Within r2SCAN+rVV10 shifted to the HSE06 gap, K4TlBr5 in I4/m is found to have an onset of direct absorption at 1 per μm of 4.55 eV, a calculated onset above band gap of 0.02 eV, an onset of direct absorption at 10 per μm of 4.55 eV, a direct absorption at 589 nm of 0.00 per μm and an efficiency of an ideal solar cell 0.5 μm thick by direct absorption of 0.0 %.